First-principles data

r²SCAN molecular dynamics predicts that the recoil ejection of H from the surface of 4H-SiC(0001), with one OH on each top Si atom (H recoil perpendicular to and away from the surface, outermost site, 1 H–O surface bond, cell area 0.98 nm², 0 K) (remark: not checked against measurements) has an estimated final outward KE of ejected H following a recoil of 6.218 eV of 0.18 eV and an estimated final outward KE of ejected H following a recoil of 7.769 eV of 1.96 eV. r²SCAN molecular dynamics predicts that the recoil ejection of H from the surface of hydroxylated monoclinic HfO2(-111), with 2.3 terminal OH, 2.3 bridging OH and 2.3 H2O per nm² (kick along the outward normal to the H atom, which has 1 H-O bond to the surface and is outermost, 1.31 nm² cell at 0 K) (remark: not checked against measurements) has an estimated final outward KE of ejected H following a recoil of 5.961 eV of 0.21 eV and an estimated final outward KE of ejected H following a recoil of 7.427 eV of 1.86 eV.